DFT results

Ba1 Cd5 Ir2 (Immm) / DFT-PBEsol / electronic density of states near the Fermi level (within about 0.2 eV): 0.453 states/eV per atom
Ag1 Al4 Co3 (P4/mmm), P = 3 GPa / HLE17 / electronic density of states near the Fermi level (within about 0.2 eV): 0.502 states/eV per atom
La2Y2PtCu3 (Cm) / DFT (r2SCAN) / E_form: -0.48 eV/atom
Al2 Co7 Ni1 (P3m1), P = 20 GPa / DFT-PBEsol / a: 2.470 angstrom / lattice constant c: 18.97 angstrom / ρ_calc: 8.703 g/cm3 / mean NN distance: 2.362 angstrom / ⟨d_NN⟩ (Al site, 12-fold coordination): 2.426 angstrom
Co2 Ir1 Ni2 Si10 (R3m), P = 3 GPa / DFT-PBEsol / theoretical energy gap: 0.00 eV
Ag2 Si2 Sr1 (I4/mmm), biaxial ε_∥ = +2%, (001) plane / PET-OMAD-S (machine-learned potential) / strain energy: 5.428 meV per atom / avg. in-plane stress (+ = tension): 2.298 GPa
Al1 Cu2 Pt2 (R-3m) / HISS / electronic density of states near the Fermi level (within about 0.2 eV): 0.405 states/eV per atom
Br1 Cl3 Cs2 I2 Sn1 (Fmm2) / evGW0@r²SCAN / theoretical energy gap: 3.90 eV